Computed values

Formula	Case	Theory	Remark	C_Q (e²qQ/h) of ⁶⁷Zn [MHz]	EFG asymmetry parameter η
amorphous InGaZnO4 of low density (4.75 g/cm³)	Zn atom (bonded to 4 O at 1.89 to 2.09 Å), defect-free, quenched sample 8	r²SCAN	such values missed their lab check; a learned potential made the glass	25.5	0.39